{"compound": "MnMo2", "space_group": "I4/mmm", "method": "OFR2", "remark": "not the ground state", "density of states within about 0.2 eV of the Fermi level [states/eV per atom]": 1.115, "mean Fermi velocity [10⁵ m/s]": 3.638, "spin polarisation near the Fermi level [%]": 48.89, "largest spin moment on one atom [μB]": 1.817}
{"compound": "FeRh5", "space_group": "P4/mmm", "system": "at 15 GPa", "method": "LDA", "remark": "not the ground state", "density of states within about 0.2 eV of the Fermi level [states/eV per atom]": 1.278, "spin polarisation near the Fermi level [%]": 7.58, "largest spin moment on one atom [μB]": 1.523}
{"compound": "Ga3Cu", "space_group": "Cmmm", "method": "AM05", "density of states within about 0.2 eV of the Fermi level [states/eV per atom]": 0.368, "mean Fermi velocity [10⁵ m/s]": 11.37}
{"compound": "Zr2Co2Ni", "space_group": "Immm", "system": "-0.8% biaxial strain in the (001) plane", "method": "PBEsol", "density of states within about 0.2 eV of the Fermi level [states/eV per atom]": 1.133, "energy relative to the unstrained cell [meV/atom]": 1.267, "mean in-plane stress, positive in tension [GPa]": -1.884}
{"compound": "CuMo2Ti3", "space_group": "P-3m1", "method": "r2SCAN", "density of states within about 0.2 eV of the Fermi level [states/eV per atom]": 0.850}
{"compound": "V3S2Te4", "space_group": "P3m1", "system": "on the lattice of Nb3S2Te4", "method": "GAM", "density of states within about 0.2 eV of the Fermi level [states/eV per atom]": 0.342, "spin polarisation near the Fermi level [%]": 14.59, "largest spin moment on one atom [μB]": 1.641}
{"compound": "Ni2CoMoSi5", "space_group": "Imm2", "method": "WC", "density of states within about 0.2 eV of the Fermi level [states/eV per atom]": 0.550}
{"compound": "Nb2CrSi6", "space_group": "C222", "method": "BEEF-vdW", "density of states within about 0.2 eV of the Fermi level [states/eV per atom]": 0.418}
{"compound": "Pd5YSe", "space_group": "P4/mmm", "method": "HSEsol", "density of states within about 0.2 eV of the Fermi level [states/eV per atom]": 0.355}
{"compound": "In2CoSc3", "space_group": "P4/mmm", "system": "at 5 GPa", "method": "TASK", "density of states within about 0.2 eV of the Fermi level [states/eV per atom]": 0.358, "spin polarisation near the Fermi level [%]": -20.21}
{"compound": "AlMo2N", "space_group": "P63/mmc", "system": "-1% biaxial strain in the (11-20) plane", "method": "PBEsol", "density of states within about 0.2 eV of the Fermi level [states/eV per atom]": 0.773, "energy relative to the unstrained cell [meV/atom]": 1.184, "mean in-plane stress, positive in tension [GPa]": -2.266}
{"compound": "Au2Ag2In", "space_group": "C2/c", "method": "r2SCAN", "density of states within about 0.2 eV of the Fermi level [states/eV per atom]": 0.302}
{"compound": "SrCaMg2Ag4", "space_group": "Pmm2", "system": "+2.4% biaxial strain in the (010) plane", "method": "PBEsol", "density of states within about 0.2 eV of the Fermi level [states/eV per atom]": 0.451, "energy relative to the unstrained cell [meV/atom]": 5.780, "mean in-plane stress, positive in tension [GPa]": 1.689}
{"compound": "Al3Co2W3", "space_group": "P-62m", "method": "LDA", "density of states within about 0.2 eV of the Fermi level [states/eV per atom]": 0.633}
{"compound": "Ru3PtZr2Si4", "space_group": "P-4m2", "method": "SCAN", "density of states within about 0.2 eV of the Fermi level [states/eV per atom]": 0.565}
{"compound": "Y4Sb3Te", "space_group": "Pmm2", "method": "HSE06", "density of states within about 0.2 eV of the Fermi level [states/eV per atom]": 0.254}
{"compound": "Y5PAs4", "space_group": "Immm", "system": "on the lattice of La5PAs4", "method": "r2SCAN", "density of states within about 0.2 eV of the Fermi level [states/eV per atom]": 0.034}
{"compound": "MoWN2", "space_group": "P-6m2", "system": "on the lattice of NbMoN2", "method": "HSE06", "density of states within about 0.2 eV of the Fermi level [states/eV per atom]": 0.440, "mean Fermi velocity [10⁵ m/s]": 7.326}
{"compound": "Ni5Mn", "space_group": "P-62m", "method": "HSE12s", "density of states within about 0.2 eV of the Fermi level [states/eV per atom]": 0.299, "spin polarisation near the Fermi level [%]": -29.82, "largest spin moment on one atom [μB]": 4.383}
{"compound": "Ni2IrV2Si4", "space_group": "P3m1", "system": "-2% uniaxial strain along [0001]", "method": "r2SCAN", "density of states within about 0.2 eV of the Fermi level [states/eV per atom]": 0.454, "spin polarisation near the Fermi level [%]": -0.69, "largest spin moment on one atom [μB]": 0.912}
{"compound": "VMo2", "space_group": "I4/mmm", "method": "WC", "density of states within about 0.2 eV of the Fermi level [states/eV per atom]": 0.524, "mean Fermi velocity [10⁵ m/s]": 6.665}
{"compound": "Ag2Pd5Mg", "space_group": "I4/mmm", "method": "r²SCAN+rVV10", "density of states within about 0.2 eV of the Fermi level [states/eV per atom]": 0.706}
{"compound": "YIr2In", "space_group": "P63/mmc", "system": "+1.5% uniaxial strain along [1-100]", "method": "r2SCAN", "remark": "doubtful: the average over energy may be far from the value at the Fermi level itself, and can even change the other way", "density of states within about 0.2 eV of the Fermi level [states/eV per atom]": 0.951}
{"compound": "WMo7", "space_group": "Fm-3m", "method": "r2SCAN", "density of states within about 0.2 eV of the Fermi level [states/eV per atom]": 1.226}
{"compound": "TaMo2S3Se3", "space_group": "Cm", "system": "+1.5% biaxial strain in the (001) plane, other dimensions held", "method": "v2-sregTM", "density of states within about 0.2 eV of the Fermi level [states/eV per atom]": 0.330}
{"compound": "Heusler AlRu2Ti", "method": "MS2", "density of states within about 0.2 eV of the Fermi level [states/eV per atom]": 0.882, "mean Fermi velocity [10⁵ m/s]": 3.319}
{"compound": "Ni4Co4N", "space_group": "I4/mmm", "system": "+1.2% uniaxial strain along [001]", "method": "MS1", "density of states within about 0.2 eV of the Fermi level [states/eV per atom]": 0.610, "spin polarisation near the Fermi level [%]": -51.71, "largest spin moment on one atom [μB]": 1.699}
{"compound": "Sn4PdRhBa2", "space_group": "Amm2", "system": "at 6 GPa", "method": "WC", "density of states within about 0.2 eV of the Fermi level [states/eV per atom]": 0.427}
{"compound": "PbNiLu", "space_group": "P63mc", "method": "SCAN", "density of states within about 0.2 eV of the Fermi level [states/eV per atom]": 0.707}
{"compound": "Pt5PbP", "space_group": "P4/mmm", "system": "+2.4% biaxial strain in the (110) plane", "method": "rev-vdW-DF2", "density of states within about 0.2 eV of the Fermi level [states/eV per atom]": 0.373}
{"compound": "ZnCoNb2", "space_group": "P4/mmm", "method": "vdW-DF", "density of states within about 0.2 eV of the Fermi level [states/eV per atom]": 0.828, "mean Fermi velocity [10⁵ m/s]": 2.983}
{"compound": "BaAu2As2", "space_group": "P21/m", "method": "r2SCAN", "density of states within about 0.2 eV of the Fermi level [states/eV per atom]": 0.386}